Simulation summary

AuCl (gold monochloride) (I4_1/amd, tetragonal); r2SCAN + SOC; 900 K intrinsic carrier concentration 3.8e+15 cm^-3